* F on O's site in amorphous In-Ga-Zn oxide (In:Ga:Zn = 4:2:3), at an O site originally bonded to Zn at 1.94 Å, In at 2.12 Å, In at 2.24 Å, In at 2.28 Å, Fermi level at the conduction band minimum, against ½F2 and ½O2: HSE06 (relaxed in HSE06) (remark: a learned potential made the glass; not checked against measurements; one site in one model) formation energy (charge +1) -1.07 eV, formation energy (charge -1) -0.21 eV
* anatase TiO2 (I41/amd), Ca on Ti's site: HSE06 distance from the Ca atom to its nearest neighbour, O (charge +2) 2.11 Å, displacement of the Ca atom from the lattice site (charge +2) 0.07 Å, distance from the Ca atom to its nearest neighbour, O (charge 0) 2.13 Å, displacement of the Ca atom from the lattice site (charge 0) 0.23 Å, distance from the Ca atom to its nearest neighbour, O (charge -2) 2.14 Å, displacement of the Ca atom from the lattice site (charge -2) 0.00 Å
* amorphous In-Ga-Zn oxide (In:Ga:Zn = 2:1:2), O atom (bonded to 2 In and 1 Zn; 2.39 Å from the defect) at interstitial H (charge -1; as H on metal; nearest metals Zn at 1.7 Å, In at 1.8 Å, In at 2.4 Å, In at 3.1 Å and Zn at 3.6 Å): r2SCAN (remark: not checked against measurements; a learned potential made the glass; usually not the lowest form at this charge; without the cell's charged background, about 0.2 eV higher per unit of positive charge; with the core hole its sign may differ) initial-state O 1s binding-energy shift (relative to its element's mean in the defect-free film) -0.75 eV, initial-state O 1s binding-energy shift (relative to the same atom without the defect) -0.11 eV
* CuCl2(001), reaction Cu* + 2 Cl* + Hhfac(g) → Cu vacancy + CuCl(hfac)(g) + HCl(g) at a top Cu atom (originally bonded to 4 Cl), 1.67 nm² cell: RPBE//r2SCAN+rVV10 (remark: r2SCAN+rVV10 missed its lab check on which materials etch; a lower magnetic state may exist; its electronic state is in doubt) overall reaction energy per atom removed 1.21 eV
* AlN(0001), with three F for every four top Al atoms, Cl atom (bonded to Al of the surface) of reacted AlMe2Cl (split into C2H6Al (on Al and F) and Cl (on Al)), coverage 1.00 per nm²: HSE06 ΔSCF on r2SCAN+rVV10 geometries (remark: not checked against measurements; the slab has an unscreened polarization field; other products may be lower) core-level Cl 2p3/2 binding-energy shift (relative to Cl bonded to Al in gaseous AlMe2Cl) -0.68 eV
* surface V_Ti on TiSi(001) (FeB prototype, Si/Ti termination), without reconstruction, thermodynamically most stable termination: r2SCAN (remark: not checked against measurements; may include the magnetism of the slab's underside; uses lower magnetic states in which it wasn't relaxed; this ideal face wouldn't be stable in equilibrium) Vineyard attempt frequency (along [010]) 39 THz, magnitude of the saddle's imaginary frequency (along [010]) 3.1 THz
* amorphous Al2O3 with 7.2 OH per nm², reaction PhPO3H2 → PC6H6O3* + H* (PhPO3H2 = phenylphosphonic acid), 1.11 nm² cell: rev-vdW-DF2//r2SCAN+rVV10 (remark: not checked against measurements; one patch of a glass that a learned potential made; the slab has a lower form) reaction energy (from the separated reactants to the adsorbed products) -2.38 eV
* InGaZnO4 in the amorphous state, O atom (of a hydroxyl; neighbours Ga at 2.01 Å (which has 5 O), In at 2.18 Å (4 O); H at 0.986 Å; 0.99 Å from the defect) at interstitial H (charge -1; as a hydroxyl; nearest metals Zn at 2.3 Å, Ga at 2.3 Å, In at 2.6 Å, Ga at 2.7 Å and Ga at 3.2 Å): LAK on r2SCAN geometries (remark: such values missed their lab check; a learned potential made the glass; it may ionize in a larger cell; metals trap two of the electrons, and in HSE06 such forms are almost never as stable as charge +1; includes a lasting rearrangement of the glass) quadrupole coupling C_Q of ¹⁷O 6.31 MHz, field-gradient asymmetry η 0.56
* the reaction SiH3CH3* → SiH2CH3* + H* on Si-terminated Mo3Si(110): rev-vdW-DF2 Si-H distance in the transition state (breaking bond) 1.82 Å, magnitude of the transition state's imaginary frequency (rigid slab) 107 cm-1, net Bader charge on the adsorbate in the transition state -0.63 e, zero-point correction to the forward barrier -0.07 eV
* gaseous Co(CO)2(NO)(OH2), name: aquadicarbonyl(nitrosyl)cobalt: r2SCAN-D4//ωB97X-D3(BJ) (remark: not checked against measurements; not a one-electron transition, so may not be a spectrum's first strong band) vertical electron affinity 0.79 eV
* SiO2 on Si(001), Si dangling bond (backed by three Si, a model of the Pb1 centre) with added Cl (charge 0; at the interface; nearest its centre are Cl at 1.0 Å, Si at 1.0 Å and Si at 2.7 Å) in a stack: PBEsol on HSE06 geometries (remark: atoms' shifts narrowly missed their lab check; one small model of the interface) initial-state O 1s binding-energy shift caused by the defect (one atom 4.3 Å from the defect's centre) -0.03 eV, initial-state Si 2p binding-energy shift caused by the defect (one atom 4.4 Å from the defect's centre) -0.04 eV, initial-state Si 2p binding-energy shift caused by the defect (one atom 4.5 Å from the defect's centre) 0.03 eV
* reaction NbCl(g) → Nb(g) + Cl(g): ωB97M-V//ωB97X-D3(BJ) (remark: not checked against measurements) bond dissociation energy at 0 K 4.53 eV
* 2H-MoS2, B dopant on a S site, using elemental reference phases for the atomic chemical potentials: rev-vdW-DF2 with HSE06 band edges (remark: not checked against measurements) formation energy with Fermi level in mid gap 3.43 eV, most stable charge with Fermi level in mid gap -1 e
* cyclo[C(CHCH)CCCHCH]* on Ru(10-15): RPBE//rev-vdW-DF2 (remark: the same calculation in rev-vdW-DF2 missed its lab check) formation energy (against CH4(g) and H2(g)) 9.00 eV
* cleavage of the Mo(PF3)2–PF3 bond in gas-phase Mo(PF3)3: ωB97M-V//ωB97X-D3(BJ) (remark: not checked against measurements; a ground state's spin is unsure) bond dissociation energy at 0 K 2.50 eV
* Au (Fm-3m, cubic), [111] tensile deformation with full transverse and shear relaxation: r2SCAN (remark: past the first instability in r2SCAN) true tensile stress (at 7.5% tensile strain) 5.09 GPa, true tensile stress (at 10% tensile strain) 6.23 GPa, true tensile stress (at 12.5% tensile strain) 6.99 GPa, true tensile stress (at 15% tensile strain) 7.46 GPa, true tensile stress (at 16.7% tensile strain) 7.60 GPa, true tensile stress (at 17.5% tensile strain) 7.58 GPa
* the gas-phase dissociation NiI(NH2) → Ni(NH2) + I: B2GP-PLYP-D3(BJ)//ωB97X-D3(BJ) (remark: not checked against measurements; spin-contaminated; an electronic state is unsure) bond dissociation energy at 0 K 3.46 eV
* otherwise H-covered Si(111), reaction PH3(g) → PH2* + H* (dissociative adsorption) at two neighbouring top atoms (bare Si and bare Si), 1.15 nm² cell: RPBE//r2SCAN+rVV10 (remark: r2SCAN+rVV10 missed its lab check on barriers) activation barrier (from the adsorbed state) 0.11 eV, transition-state energy (relative to the separated reactants) -0.52 eV, reverse barrier 1.63 eV
* WSi2 (I4/mmm), C11b structure, in biaxial tension in (100), equal strains in the plane, free along its normal: r2SCAN (remark: past the first instability in r2SCAN) stiffness of the softest long-wavelength acoustic wave (at 10% biaxial strain) 50.3 GPa
* overlayer of SiCl on the TiSi2(131) slab terminated by both Si and Ti atoms (Strukturbericht C54, bulk axes a < b < c), in-plane cell area 1.11 nm²: optB88-vdW//rev-vdW-DF2 (remark: not checked against measurements) mean formation energy per adsorbate (3.6 per nm², against SiH4(g), HCl(g) and H2(g)) -1.68 eV, mean formation energy per adsorbate (5.4 per nm², against SiH4(g), HCl(g) and H2(g)) -1.53 eV, mean formation energy per adsorbate (7.2 per nm², against SiH4(g), HCl(g) and H2(g)) -1.42 eV, mean formation energy per adsorbate (9.0 per nm², against SiH4(g), HCl(g) and H2(g)) -1.27 eV, mean formation energy per adsorbate (10.0 per nm², against SiH4(g), HCl(g) and H2(g)) -1.14 eV
* clean Si(001)-2×1, with its top layer of Sb, neutral Al atom on Si's site, 2.36 nm² cell: r2SCAN+rVV10 (remark: this method missed its lab check; includes a rearrangement of the surface) segregation energy from the ninth atomic layer to the third atomic layer (under a dimer row) (negative if favourable) 0.07 eV
* breaking of the Si–Cl bond in SiH3-Cl by aqueous HF2⁻, explicit solvation by 3 further H2O, 1 mol dm⁻³ etchant, by an associative mechanism: LC-ωPBE-D3(BJ)/SMD//B3LYP-D4 (remark: this method missed its lab check; the change with temperature is unreliable; rough, as its top isn't a saddle) log10 of the Eyring rate per bond in s⁻¹ (80 °C, 1 mol/L of etchant) 8.0
* B–O bond scission by HF(aq) in the B(OH)F-OSi(OH)3 cluster model of borosilicate glass, extra explicit waters: 3, etchant: 1 M, mechanism: associative, path: alternative to the lowest found: PBE0-D3(BJ)/SMD//B3LYP-D4 (remark: this method missed its lab check) Gibbs energy barrier at 25 °C (largest rise from the reactants or any minimum reached first) 56.0 kJ/mol
* the reaction Ir(cyclo[CCHCHCHCH])* → Ir* + cyclo[CCHCHCHCH]* on Al/Ir-terminated IrAl(110): rev-vdW-DF2 (remark: this method missed its lab check) activation barrier from the adsorbed reactant 1.31 eV
* polar orthorhombic (Pca21) Hf0.5Zr0.5O2 with Y on 12.5% of the cation sites, Ce on 6.25% of the cation sites and compensating vacancies on 3.12% of the O sites, stress-free, one quasi-random Hf13Zr13Y4Ce2O62 cell, lowest unconstrained path found for polarization reversal in 32 formula units: r2SCAN+rVV10 (remark: not checked against measurements; the polar phase is strongly distorted; a more distorted form of the stress-free polar phase is lower) switching barrier 72.8 meV per formula unit
* an O vacancy with 2 N in place of 2 O beside it near the interface of amorphous Al2O3 on amorphous InGa3Zn2O8, 0.3 Å into the amorphous InGa3Zn2O8 from interface 1: HSE06 (remark: one site in one model) net spin moment (charge state 0) 0.00 μB
* MoF6 on H-terminated diamond(100)-(2×1), one H per dimer atom, not dissociated, surface concentration 0.99E14 cm-2: HSE06-D3//r2SCAN+rVV10 (remark: not checked against measurements; the program warned about an electronic state; the gap nearly closes, so it's sensitive to the cell and method) adsorption energy (negative if bound) -0.41 eV
* bare Co(0001), Mo atom (bonded to 2 O and 2 Cl, and to Co of the surface) of intact adsorbed MoO2Cl2, coverage 1.19 per nm²: RPBE ΔSCF on r2SCAN+rVV10 geometries (remark: not checked against measurements; partly dissociated, with a bond stretched by over 18%; at best metastable, as a reacted form is lower; about the mean of a spin-split line; less sure for a transition metal in a compound) core-level Mo 3d5/2 binding-energy shift (relative to Mo bonded to 2 O and 2 Cl in gaseous MoO2Cl2, after adding the adsorbate-free surface's work function) -5.17 eV
* OH-terminated amorphous SiO2 (4.1 OH nm⁻²), surface O atom (bonded to Si, and to Si of the adsorbate; 0.3 Å below the adsorbate-free surface's top heavy atom; one of 2 alike) beside the adsorbed product of the step O-H* + O-SiH2I* → (O)2SiH2* + HI (earlier: SiH2I2 binds at O-H and loses I as HI), 0.69 nm⁻² coverage: PBEsol ΔSCF on r2SCAN+rVV10 geometries (remark: its lab check passed, but had no case like this; one small patch, and a learned potential made the glass; the surface is metastable, as it has a lower form; the product may have lower forms) core-level O 1s binding energy (from the vacuum level of the adsorbate-free surface, calibrated to one measured line) 538.34 eV, core-level O 1s binding-energy shift (relative to the substrate's own line) 0.18 eV
* gas-phase reaction CoI2 → CoI + I: a collision-limit estimate on ωB97M(2)//PBE0-D3(BJ) (remark: not checked against measurements; spin-orbit coupling is treated only roughly) log10 of an upper bound on the high-pressure rate constant in s⁻¹ (200 °C) -14.2, log10 of an upper bound on the high-pressure rate constant in s⁻¹ (300 °C) -8.9, log10 of an upper bound on the high-pressure rate constant in s⁻¹ (400 °C) -5.2
* W (Im-3m, cubic), shear plane (112), shear direction [-1-11], constant isotropic confining pressure 4 GPa, all other stresses relaxed, stress and strain zeroed after pressurization: r2SCAN shortest W-W distance (among the unstrained crystal's neighbours, at the highest stress) 2.65 Å, longest W-W distance (among the unstrained crystal's neighbours, at the highest stress) 3.45 Å
* gaseous Sn(OH)⁺, singlet, cation of: hydroxotin: ωB97X-D3(BJ) harmonic wavenumber (mode 1 of 4 in ascending order) 89 cm-1, harmonic wavenumber (mode 2 of 4 in ascending order) 93 cm-1, harmonic wavenumber (mode 3 of 4 in ascending order) 778 cm-1, harmonic wavenumber (mode 4 of 4 in ascending order) 3904 cm-1